Relaxed structures from a DFT study of Te on P's site next to interstitial H in GaP (F-43m)

They can include metastable forms and reference structures, such as a clean host or a free molecule. Learned potentials proposed many of the starting structures, and made any amorphous part.

A periodic cell (Ga128HP127Te), relaxed in HSE06:
257
Lattice="-10.93 10.93 10.93 10.93 -10.93 10.93 10.93 10.93 -10.93" pbc="T T T"
P 9.534 9.567 -6.867
Ga 8.177 8.205 -5.479
P 9.505 6.774 -4.174
P 6.821 9.562 -4.097
P 4.097 12.296 -4.098
Te 12.209 9.478 -4.013
Ga 8.176 5.445 -2.729
Ga 13.675 5.445 -2.74
Ga 2.732 5.463 -2.733
Ga 5.45 8.191 -2.726
Ga 2.731 10.929 -2.732
Ga 8.177 10.944 -2.74
Ga 5.456 13.666 -2.731
Ga 10.447 7.715 -2.25
P 12.3 1.362 -1.364
P 4.093 4.093 -1.367
P 9.561 4.072 -1.364
P 15.036 4.087 -1.365
P 1.368 6.834 -1.369
P 6.804 6.83 -1.364
P 4.094 9.568 -1.364
P 6.818 12.304 -1.365
P 4.093 15.031 -1.367
H 9.508 6.776 -1.312
P 12.371 6.774 -1.309
P 9.506 9.64 -1.309
Ga 10.93 0.001 0.002
Ga 2.729 2.732 -0.004
Ga 8.197 2.722 0
Ga 13.659 2.731 0.008
Ga 10.926 5.444 0.021
Ga 5.453 5.466 0
Ga 16.391 5.465 0
Ga 2.732 8.198 0.002
Ga 8.177 8.194 0.02
Ga 0 10.927 -0.001
Ga 5.462 10.927 0.008
Ga 2.73 13.656 -0.006
Ga 8.196 13.66 0
Ga -0.001 16.395 -0.001
Ga 2.734 19.123 -0.005
P 12.295 -1.367 1.367
P 4.1 1.369 1.363
P 9.564 1.362 1.372
P 15.028 1.363 1.366
P 1.367 4.111 1.354
P 6.833 4.102 1.364
P 12.296 4.073 1.392
P 4.093 6.832 1.372
P 9.561 6.829 1.393
P 1.365 9.564 1.367
P 6.805 9.565 1.392
P 12.293 9.562 1.375
P 4.094 12.297 1.366
P 1.361 15.016 1.355
Ga 10.93 -2.733 2.732
Ga 2.731 0 2.716
Ga 8.201 -0.002 2.733
Ga 13.661 -0.001 2.734
Ga 19.103 0.008 2.706
Ga 5.469 2.737 2.728
Ga 10.932 2.718 2.747
Ga 16.389 2.734 2.731
Ga -0.006 2.758 2.707
Ga 2.729 5.469 2.733
Ga 8.197 5.465 2.744
Ga 13.659 5.457 2.734
Ga -0.001 8.198 2.732
Ga 5.449 8.201 2.747
Ga 10.923 8.191 2.746
Ga -2.727 10.929 2.739
Ga 2.73 10.93 2.734
Ga 8.189 10.927 2.735
Ga -0.003 13.654 2.729
Ga 5.466 13.657 2.731
Ga -2.734 16.395 2.735
Ga 2.74 16.372 2.706
Ga 0.002 19.131 2.72
P 12.293 -4.095 4.102
P 4.132 -1.357 4.064
P 9.564 -1.368 4.1
P 15.026 -1.367 4.099
P 1.375 1.401 4.064
P 6.834 1.369 4.096
P 12.297 1.355 4.11
P 17.755 1.369 4.096
P -1.37 4.106 4.093
P 4.1 4.102 4.096
P 9.564 4.093 4.103
P 15.028 4.099 4.102
P -4.097 6.832 4.104
P 1.363 6.833 4.1
P 6.824 6.832 4.103
P 12.299 6.829 4.103
P -1.364 9.561 4.102
P 4.087 9.565 4.11
P 9.561 9.568 4.103
P -4.099 12.293 4.098
P 1.364 12.295 4.099
P 6.831 12.297 4.102
P -1.369 15.017 4.091
P 4.101 15.023 4.096
P 1.369 17.733 4.063
Ga 2.85 -2.835 5.347
Ga -0.103 0.118 5.347
Ga 10.93 -5.464 5.468
Ga 8.202 -2.736 5.462
Ga 13.661 -2.733 5.466
Ga 5.48 0 5.465
Ga 10.93 -0.006 5.471
Ga 16.391 0 5.465
Ga 2.731 2.749 5.465
Ga 8.201 2.732 5.467
Ga 13.661 2.731 5.466
Ga -2.757 2.759 5.457
Ga -0.005 5.471 5.462
Ga 5.463 5.469 5.467
Ga 10.93 5.463 5.464
Ga -2.733 8.198 5.468
Ga 2.725 8.199 5.471
Ga 8.195 8.198 5.464
Ga -0.001 10.929 5.466
Ga 5.463 10.93 5.466
Ga -2.741 13.66 5.468
Ga 2.732 13.66 5.465
Ga -5.468 16.387 5.468
Ga 0.007 16.375 5.451
P 12.295 -6.832 6.831
P 4.133 -4.127 6.828
P 9.564 -4.099 6.833
P 15.024 -4.101 6.827
P 6.839 -1.366 6.831
P 12.296 -1.369 6.834
P -1.395 1.402 6.828
P 4.132 1.401 6.822
P 9.564 1.365 6.833
P -4.112 4.11 6.835
P 1.366 4.108 6.831
P 6.843 4.111 6.829
P 12.295 4.098 6.832
P -6.835 6.835 6.834
P -1.367 6.832 6.833
P 4.096 6.833 6.833
P 9.566 6.834 6.829
P -4.1 9.563 6.831
P 1.362 9.565 6.834
P 6.83 9.564 6.832
P 12.292 9.561 6.83
P -1.369 12.292 6.827
P 4.098 12.295 6.832
P -4.125 15.003 6.83
P 1.363 15.02 6.833
Ga 10.929 -8.197 8.197
Ga 8.198 -5.465 8.197
Ga 5.476 -2.729 8.194
Ga 10.931 -2.733 8.198
Ga 8.202 0.003 8.202
Ga 0.002 2.745 8.194
Ga 10.93 2.733 8.198
Ga 5.489 2.758 8.203
Ga -2.734 5.466 8.197
Ga 2.734 5.471 8.202
Ga 8.204 5.473 8.198
Ga 13.659 5.466 8.197
Ga -5.465 8.197 8.197
Ga -0.001 8.199 8.198
Ga 5.465 8.198 8.198
Ga 10.929 8.197 8.196
Ga -2.735 10.931 8.197
Ga 2.731 10.929 8.198
Ga 8.197 10.927 8.197
Ga -5.481 13.648 8.194
Ga -0.007 13.648 8.204
Ga 5.468 13.654 8.199
Ga 2.85 0.118 8.3
P 9.563 -6.829 9.562
P 6.831 -4.1 9.565
P 4.133 -1.363 9.592
P 9.564 -1.368 9.564
P 1.369 1.402 9.592
P 6.838 1.372 9.567
P 12.293 1.363 9.56
P -1.368 4.1 9.565
P 4.103 4.106 9.567
P 9.564 4.101 9.563
P -4.098 6.832 9.562
P 1.363 6.832 9.564
P 6.832 6.833 9.563
P 12.293 6.831 9.563
P -6.834 9.562 9.562
P -1.364 9.566 9.561
P 4.095 9.561 9.56
P 9.563 9.562 9.563
P -4.106 12.292 9.563
P 6.833 12.291 9.564
Ga 8.193 -8.193 10.924
Ga 10.929 -5.457 10.922
Ga 2.745 -2.725 10.95
Ga 8.198 -2.732 10.93
Ga 0.007 0.014 10.95
Ga 8.202 2.737 10.933
Ga -5.462 5.462 10.924
Ga -0.001 5.466 10.93
Ga 5.468 5.471 10.933
Ga -2.726 8.197 10.922
Ga 2.729 8.199 10.929
Ga 8.196 8.198 10.929
Ga -5.467 10.928 10.926
Ga 5.457 10.929 10.924
Ga 10.925 10.933 10.925
Ga 5.49 0.008 10.953
Ga 2.74 2.759 10.953
P 9.56 -9.558 12.289
P 6.829 -6.83 12.296
P 4.106 -4.1 12.308
P 9.563 -4.097 12.294
P 6.842 -1.37 12.309
P -1.369 1.375 12.308
P 4.101 1.369 12.302
P 9.563 1.361 12.294
P -4.099 4.097 12.296
P 1.361 4.11 12.309
P 6.831 4.1 12.298
P -6.827 6.828 12.289
P -1.366 6.832 12.294
P 4.093 6.832 12.294
P 9.562 6.83 12.296
P -9.564 9.564 12.287
P -4.087 9.566 12.284
P 6.818 9.56 12.285
Ga -5.441 8.192 13.637
Ga 8.193 -5.459 13.658
Ga 5.468 -2.734 13.671
Ga 2.732 0 13.665
Ga -0.003 2.736 13.671
Ga 5.466 2.734 13.668
Ga -2.728 5.462 13.658
Ga 2.731 5.471 13.669
Ga 5.456 8.196 13.659
P 4.098 -1.367 15.03
P 1.364 1.366 15.03
P -1.367 4.101 15.034
P 4.094 4.099 15.028
P -4.092 6.828 15.023
P 6.819 6.83 15.021
Ga 5.457 -5.459 16.396
Ga 2.731 -2.733 16.396
Ga -0.001 -0.001 16.396
Ga 5.463 -0.001 16.395
Ga -2.727 2.726 16.396
Ga 2.73 2.731 16.395
Ga -5.44 5.442 16.387
P -1.364 1.363 17.764
P 4.087 1.355 17.76
P -4.088 4.086 17.765
Ga 2.725 -0.006 19.126
P 1.363 1.365 20.492

A periodic cell (Ga128HP127Te), relaxed in DD-r2SCAN (10.7% exact exchange):
257
Lattice="-10.888 10.888 10.888 10.888 -10.888 10.888 10.888 10.888 -10.888" pbc="T T T"
P 9.498 9.531 -6.841
Ga 8.146 8.173 -5.458
P 9.468 6.747 -4.158
P 6.796 9.525 -4.081
P 4.081 12.249 -4.082
Te 12.165 9.444 -4
Ga 2.722 5.442 -2.723
Ga 8.143 5.422 -2.719
Ga 13.624 5.425 -2.729
Ga 5.43 8.16 -2.716
Ga 2.721 10.888 -2.722
Ga 8.146 10.902 -2.729
Ga 5.435 13.614 -2.72
Ga 10.409 7.687 -2.243
P 12.253 1.357 -1.359
P 4.078 4.077 -1.362
P 9.524 4.055 -1.359
P 14.979 4.071 -1.359
P 1.363 6.808 -1.364
P 6.777 6.803 -1.359
P 4.078 9.532 -1.359
P 6.793 12.257 -1.359
P 4.077 14.974 -1.361
P 12.324 6.747 -1.303
H 9.478 6.757 -1.313
P 9.468 9.602 -1.303
Ga 10.888 0.001 0.002
Ga 2.719 2.721 -0.004
Ga 8.165 2.711 0
Ga 13.607 2.72 0.008
Ga 5.432 5.444 0
Ga 10.885 5.422 0.023
Ga 16.329 5.444 0.001
Ga 2.722 8.167 0.002
Ga 8.143 8.163 0.023
Ga 0 10.886 -0.001
Ga 5.441 10.886 0.008
Ga 2.72 13.604 -0.006
Ga 8.165 13.607 0.001
Ga 0 16.332 -0.001
P 1.362 4.096 1.348
P 1.357 14.959 1.35
P 12.249 -1.361 1.362
P 4.085 1.364 1.357
P 9.528 1.356 1.367
P 14.971 1.357 1.361
P 6.807 4.086 1.359
P 12.25 4.057 1.388
P 4.078 6.806 1.367
P 9.524 6.803 1.389
P 1.36 9.527 1.362
P 6.778 9.529 1.388
P 12.247 9.525 1.369
P 4.079 12.25 1.361
P -1.363 17.692 1.361
Ga 10.888 -2.722 2.721
Ga 2.721 0 2.706
Ga 8.17 -0.002 2.723
Ga 13.609 -0.001 2.724
Ga 19.03 0.009 2.695
Ga -0.006 2.748 2.696
Ga 5.448 2.727 2.717
Ga 10.891 2.707 2.738
Ga 16.326 2.724 2.72
Ga 2.719 5.448 2.723
Ga 8.165 5.444 2.734
Ga 13.607 5.437 2.724
Ga -0.001 8.167 2.721
Ga 5.428 8.17 2.738
Ga 10.882 8.16 2.736
Ga -2.716 10.887 2.729
Ga 2.72 10.888 2.724
Ga 8.158 10.886 2.724
Ga -0.002 13.602 2.718
Ga 5.445 13.605 2.72
Ga -2.723 16.332 2.725
Ga 2.73 16.309 2.695
Ga 0.003 19.057 2.71
P 4.118 -1.351 4.048
P 1.37 1.396 4.048
P 1.364 17.665 4.047
P 12.246 -4.079 4.086
P 9.528 -1.363 4.084
P 14.969 -1.362 4.083
P 12.25 1.35 4.095
P 6.808 1.364 4.08
P 17.687 1.364 4.08
P -1.365 4.091 4.077
P 4.085 4.087 4.08
P 9.528 4.077 4.088
P 14.971 4.083 4.087
P -4.081 6.806 4.088
P 1.358 6.807 4.084
P 6.798 6.806 4.088
P 12.253 6.803 4.087
P -1.358 9.525 4.086
P 4.071 9.529 4.095
P 9.524 9.531 4.087
P -4.083 12.245 4.082
P 1.36 12.248 4.083
P 6.805 12.25 4.087
P -1.363 14.959 4.075
P 4.085 14.966 4.08
Ga 2.841 -2.825 5.325
Ga -0.104 0.12 5.325
Ga 10.888 -5.443 5.447
Ga 8.171 -2.726 5.441
Ga 13.609 -2.722 5.445
Ga 5.46 0 5.444
Ga 16.329 0 5.444
Ga -2.746 2.749 5.436
Ga 2.721 2.738 5.444
Ga 8.17 2.721 5.447
Ga 13.609 2.721 5.446
Ga -0.004 5.45 5.441
Ga 5.443 5.448 5.447
Ga 10.888 5.443 5.444
Ga -2.721 8.167 5.447
Ga 8.164 8.167 5.444
Ga -5.446 10.887 5.444
Ga -0.001 10.887 5.445
Ga 5.442 10.888 5.446
Ga -2.73 13.608 5.447
Ga 2.721 13.608 5.444
Ga -5.447 16.325 5.447
Ga 0.007 16.313 5.43
Ga 10.889 -0.006 5.451
Ga 2.715 8.168 5.451
P 12.248 -6.805 6.805
P 4.119 -4.111 6.801
P 9.527 -4.083 6.807
P 14.966 -4.085 6.801
P 6.813 -1.36 6.804
P 12.249 -1.364 6.808
P -1.39 1.397 6.801
P 4.118 1.396 6.796
P 9.528 1.36 6.807
P -4.096 4.095 6.809
P 1.361 4.092 6.804
P 6.817 4.096 6.803
P 12.249 4.083 6.806
P -6.808 6.809 6.808
P -1.361 6.806 6.807
P 4.081 6.807 6.807
P 9.53 6.808 6.803
P -4.084 9.527 6.805
P 1.357 9.528 6.808
P 6.804 9.527 6.806
P 12.245 9.524 6.804
P -1.364 12.245 6.801
P 4.082 12.248 6.806
P -4.11 14.944 6.804
P 1.359 14.963 6.807
Ga 10.887 -8.165 8.165
Ga 8.167 -5.444 8.166
Ga 5.456 -2.719 8.163
Ga 10.889 -2.722 8.166
Ga 8.171 0.003 8.17
Ga 0.003 2.734 8.163
Ga 5.469 2.748 8.172
Ga 10.888 2.723 8.166
Ga -2.723 5.445 8.166
Ga 2.724 5.45 8.17
Ga 13.607 5.445 8.165
Ga 8.174 5.452 8.166
Ga -5.444 8.166 8.165
Ga -0.001 8.168 8.166
Ga 5.444 8.167 8.166
Ga 10.887 8.166 8.165
Ga -2.724 10.889 8.165
Ga 2.721 10.887 8.166
Ga 8.167 10.886 8.165
Ga -5.46 13.595 8.163
Ga -0.006 13.596 8.172
Ga 5.447 13.602 8.168
Ga 2.841 0.12 8.27
P 9.527 -6.803 9.525
P 6.805 -4.084 9.528
P 9.527 -1.363 9.527
P 6.812 1.367 9.53
P 12.246 1.358 9.524
P -1.363 4.084 9.528
P 4.088 4.091 9.53
P 9.528 4.085 9.527
P -4.081 6.806 9.525
P 1.359 6.806 9.527
P 6.807 6.807 9.527
P 12.247 6.805 9.526
P -6.807 9.525 9.526
P -1.358 9.529 9.524
P 4.08 9.525 9.524
P 9.527 9.525 9.526
P -4.09 12.244 9.526
P 6.807 12.244 9.527
P 4.119 -1.357 9.556
P 1.364 1.397 9.556
Ga 8.162 -8.161 10.882
Ga 10.887 -5.436 10.88
Ga 2.736 -2.715 10.908
Ga 8.167 -2.721 10.888
Ga 0.007 0.014 10.908
Ga 5.47 0.009 10.912
Ga 2.73 2.749 10.911
Ga 8.171 2.727 10.891
Ga -5.44 5.441 10.882
Ga 0 5.445 10.888
Ga 5.448 5.45 10.891
Ga -8.164 8.162 10.883
Ga -2.714 8.166 10.88
Ga 2.719 8.167 10.887
Ga 8.165 8.167 10.887
Ga -5.445 10.886 10.884
Ga 5.437 10.887 10.882
P 9.523 -9.521 12.241
P 6.803 -6.804 12.248
P 9.527 -4.081 12.247
P 9.527 1.356 12.247
P -4.083 4.082 12.248
P -6.8 6.802 12.241
P -1.36 6.806 12.247
P 4.077 6.805 12.247
P -9.527 9.528 12.24
P -4.071 9.529 12.236
P 6.792 9.523 12.238
P 4.091 -4.084 12.261
P 6.816 -1.365 12.262
P -1.363 1.369 12.261
P 4.085 1.364 12.254
P 1.357 4.095 12.262
P 6.805 4.084 12.251
Ga 8.162 -5.438 13.606
Ga 5.447 -2.724 13.619
Ga 2.722 0 13.613
Ga -0.002 2.726 13.618
Ga 5.445 2.724 13.615
Ga -2.717 5.441 13.606
Ga 2.72 5.45 13.617
Ga -5.419 8.161 13.584
Ga 5.435 8.164 13.606
P 4.082 -1.362 14.972
P 1.36 1.361 14.972
P -1.361 4.086 14.976
P 4.079 4.083 14.97
P -4.076 6.802 14.965
P 6.793 6.804 14.963
Ga 5.437 -5.437 16.333
Ga 2.721 -2.722 16.333
Ga -0.001 0 16.333
Ga -2.716 2.716 16.333
Ga 2.72 2.721 16.332
Ga -5.418 5.421 16.324
P 4.071 1.35 17.692
P -1.358 1.358 17.696
P -4.072 4.071 17.697
Ga 2.715 -0.006 19.053
P 1.358 1.36 20.414
Ga -0.004 0.003 21.771

A periodic cell (Ga128HP127Te), relaxed in r2SCAN:
257
Lattice="-10.9039 10.9039 10.9039 10.9039 -10.9039 10.9039 10.9039 10.9039 -10.9039" pbc="T T T"
P 9.511 9.545 -6.852
Ga 8.158 8.185 -5.467
P 9.482 6.757 -4.165
P 6.807 9.539 -4.087
P 4.087 12.267 -4.088
Te 12.181 9.455 -4.003
Ga 8.155 5.429 -2.723
Ga 13.644 5.433 -2.733
Ga 2.726 5.45 -2.727
Ga 5.438 8.172 -2.72
Ga 2.725 10.903 -2.726
Ga 8.158 10.919 -2.733
Ga 5.443 13.634 -2.724
Ga 10.425 7.7 -2.247
P 12.271 1.359 -1.361
P 4.084 4.083 -1.364
P 9.538 4.061 -1.361
P 15.001 4.077 -1.361
P 1.365 6.818 -1.366
P 6.787 6.813 -1.361
P 4.084 9.545 -1.361
P 6.802 12.275 -1.361
P 4.083 14.996 -1.363
H 9.493 6.767 -1.315
P 12.342 6.757 -1.305
P 9.482 9.617 -1.305
Ga 10.904 0.001 0.002
Ga 2.723 2.725 -0.004
Ga 8.177 2.714 0
Ga 13.627 2.724 0.008
Ga 10.901 5.429 0.023
Ga 5.44 5.452 0
Ga 16.353 5.452 0.001
Ga 2.726 8.179 0.002
Ga 8.155 8.176 0.023
Ga 0 10.901 -0.001
Ga 5.449 10.902 0.008
Ga 2.724 13.623 -0.006
Ga 8.177 13.627 0.001
Ga 0 16.356 -0.001
P 12.266 -1.363 1.364
P 4.091 1.366 1.359
P 9.542 1.358 1.369
P 14.993 1.359 1.363
P 1.364 4.102 1.35
P 6.817 4.092 1.36
P 12.268 4.062 1.39
P 4.084 6.816 1.369
P 9.538 6.813 1.391
P 1.362 9.541 1.364
P 6.788 9.543 1.39
P 12.264 9.539 1.371
P 4.085 12.268 1.363
P 1.359 14.98 1.351
P -1.365 17.718 1.363
Ga 10.904 -2.726 2.725
Ga 2.725 0 2.71
Ga 8.182 -0.002 2.727
Ga 13.629 -0.001 2.728
Ga 19.058 0.009 2.699
Ga 5.456 2.731 2.721
Ga 10.907 2.71 2.742
Ga 16.35 2.728 2.724
Ga -0.006 2.752 2.7
Ga 13.627 5.444 2.729
Ga 2.723 5.457 2.727
Ga 8.177 5.452 2.738
Ga -0.001 8.179 2.725
Ga 5.436 8.182 2.742
Ga 10.898 8.172 2.74
Ga -2.72 10.903 2.733
Ga 2.724 10.904 2.728
Ga 8.17 10.902 2.729
Ga -0.002 13.621 2.722
Ga 5.453 13.625 2.724
Ga 2.734 16.332 2.699
Ga -2.727 16.356 2.729
Ga 0.003 19.085 2.714
P 12.264 -4.085 4.092
P 4.124 -1.353 4.054
P 9.542 -1.365 4.09
P 14.991 -1.364 4.089
P 1.372 1.398 4.054
P 6.818 1.366 4.086
P 12.268 1.352 4.101
P 17.713 1.366 4.086
P -1.367 4.097 4.083
P 4.091 4.093 4.086
P 9.542 4.083 4.094
P 14.993 4.089 4.093
P -4.087 6.815 4.094
P 1.36 6.817 4.09
P 6.808 6.816 4.094
P 12.271 6.813 4.093
P -1.36 9.539 4.092
P 4.077 9.543 4.101
P 9.538 9.545 4.093
P -4.089 12.263 4.088
P 1.362 12.266 4.089
P 6.815 12.268 4.093
P -1.365 14.981 4.081
P 4.091 14.988 4.086
P 1.366 17.69 4.052
Ga 2.846 -2.83 5.332
Ga -0.105 0.12 5.332
Ga 8.183 -2.73 5.449
Ga -2.75 2.753 5.443
Ga -0.004 5.458 5.449
Ga 0.007 16.337 5.437
Ga 10.904 -5.451 5.455
Ga 13.628 -2.726 5.453
Ga 5.468 0 5.452
Ga 10.905 -0.007 5.459
Ga 16.353 0 5.452
Ga 2.725 2.742 5.452
Ga 8.182 2.725 5.455
Ga 13.629 2.725 5.454
Ga 5.451 5.456 5.455
Ga 10.904 5.45 5.451
Ga -2.725 8.179 5.455
Ga 2.719 8.18 5.459
Ga 8.176 8.179 5.451
Ga -5.454 10.903 5.452
Ga -0.001 10.903 5.453
Ga 5.45 10.904 5.454
Ga -2.734 13.628 5.454
Ga 2.725 13.628 5.452
Ga -5.455 16.348 5.454
P 12.266 -6.815 6.815
P 4.125 -4.118 6.811
P 9.541 -4.089 6.817
P 14.988 -4.091 6.811
P 6.823 -1.362 6.814
P 12.267 -1.366 6.818
P -1.392 1.4 6.811
P 4.124 1.399 6.805
P 9.542 1.362 6.817
P -4.102 4.101 6.819
P 1.363 4.098 6.814
P 6.827 4.102 6.813
P 12.266 4.089 6.815
P -6.818 6.819 6.817
P -1.364 6.816 6.817
P 4.087 6.817 6.817
P 9.543 6.818 6.813
P -4.09 9.541 6.815
P 1.359 9.542 6.818
P 6.814 9.541 6.815
P 12.263 9.538 6.814
P -1.366 12.263 6.811
P 4.088 12.266 6.816
P -4.116 14.966 6.813
P 1.36 14.985 6.817
Ga 10.903 -8.177 8.177
Ga 8.179 -5.452 8.177
Ga 5.464 -2.723 8.175
Ga 10.905 -2.726 8.178
Ga 8.183 0.003 8.182
Ga 0.003 2.738 8.175
Ga 10.904 2.727 8.178
Ga 5.477 2.752 8.184
Ga -2.727 5.453 8.177
Ga 2.728 5.458 8.182
Ga 8.186 5.46 8.178
Ga 13.627 5.453 8.177
Ga -5.452 8.178 8.177
Ga -0.001 8.179 8.178
Ga 5.452 8.179 8.178
Ga 10.903 8.178 8.177
Ga -2.728 10.905 8.177
Ga 2.725 10.903 8.178
Ga 8.179 10.901 8.177
Ga -5.468 13.614 8.174
Ga -0.006 13.616 8.184
Ga 5.455 13.621 8.18
Ga 2.846 0.12 8.282
P 9.541 -6.812 9.539
P 6.815 -4.09 9.542
P 9.541 -1.365 9.541
P 6.822 1.369 9.544
P 12.264 1.36 9.537
P -1.365 4.09 9.542
P 4.094 4.097 9.544
P 9.542 4.091 9.54
P -4.087 6.816 9.539
P 1.361 6.816 9.541
P 6.817 6.817 9.54
P 12.265 6.815 9.54
P -6.817 9.539 9.539
P -1.36 9.543 9.538
P 4.085 9.539 9.537
P 9.54 9.539 9.54
P -4.096 12.262 9.54
P 6.817 12.262 9.541
P 4.125 -1.359 9.57
P 1.366 1.4 9.57
Ga 8.174 -8.173 10.898
Ga 10.903 -5.444 10.896
Ga 2.74 -2.719 10.923
Ga 8.179 -2.725 10.904
Ga 0.007 0.015 10.923
Ga 5.479 0.009 10.928
Ga 8.183 2.731 10.907
Ga 2.734 2.753 10.928
Ga -5.448 5.449 10.898
Ga 0 5.453 10.904
Ga 5.456 5.458 10.907
Ga -8.176 8.174 10.899
Ga -2.718 8.178 10.896
Ga 2.723 8.179 10.903
Ga 8.177 8.179 10.903
Ga -5.453 10.902 10.9
Ga 5.445 10.903 10.898
P 9.537 -9.535 12.259
P 6.813 -6.814 12.266
P 4.097 -4.09 12.279
P 9.541 -4.087 12.265
P 6.826 -1.367 12.28
P -1.365 1.372 12.279
P 4.091 1.366 12.272
P 9.541 1.358 12.264
P -4.089 4.088 12.266
P 1.359 4.101 12.28
P 6.815 4.09 12.268
P -6.81 6.812 12.259
P -1.362 6.816 12.265
P 4.083 6.815 12.264
P -9.541 9.542 12.258
P -4.076 9.543 12.254
P 6.802 9.537 12.255
Ga 8.174 -5.446 13.626
Ga 5.455 -2.728 13.639
Ga 2.725 0 13.632
Ga -0.002 2.73 13.639
Ga 5.453 2.728 13.635
Ga -2.721 5.449 13.626
Ga 2.724 5.459 13.637
Ga -5.427 8.173 13.604
Ga 5.443 8.176 13.626
P 4.088 -1.364 14.994
P 1.362 1.363 14.994
P -1.363 4.092 14.998
P 4.085 4.089 14.992
P -4.082 6.812 14.987
P 6.802 6.813 14.985
Ga -5.425 5.429 16.347
Ga 5.445 -5.445 16.357
Ga 2.725 -2.726 16.357
Ga -0.001 0 16.357
Ga -2.72 2.72 16.357
Ga 2.724 2.725 16.356
P -1.36 1.36 17.721
P 4.077 1.352 17.717
P -4.078 4.076 17.723
Ga 2.719 -0.007 19.08
P 1.36 1.362 20.443
Ga -0.004 0.003 21.802
